Q: What does PBE give for TiCoGe (space group P6̄2m, No. 189) (-1.5% biaxial strain in the (0001) plane)?
A: The cell volume per atom is 14 Å^3/atom.

Task: estimate the PET-MAD-S 1.6 (machine-learned potential) result for Li2TaNbO6 (space group C2) (+3% uniaxial strain along [001]).
Answer: cell volume per atom 12 Å^3/atom

Task: estimate the GFN1-xTB (tight binding) result for ordered Ga₀.₅Al₀.₅P (space group R3m, No. 160).
Answer: cell volume per atom 22 Å^3/atom

Task: estimate the LDA result for CuAu-ordered Ga₀.₅Al₀.₅As (+1% uniaxial strain along [001]).
Answer: cell volume per atom 22 Å^3/atom

Task: estimate the PBE+U result for In₂Cr₂O₇ (space group R3̄m, No. 166).
Answer: cell volume per atom 11 Å^3/atom

Task: estimate the PBEsol result for InBaH₃ (space group Pm3̄m, No. 221).
Answer: cell volume per atom 15 Å^3/atom

Q: What does PW91 give for ordered Hf₀.₂₅Zr₀.₅Ti₀.₂₅O₂ (space group C222, No. 21) (+1.2% biaxial strain in the (001) plane)?
A: The cell volume per atom is 14 Å^3/atom.

Task: estimate the PBE result for Ga2PAs (space group P3m1).
Answer: cell volume per atom 22 Å^3/atom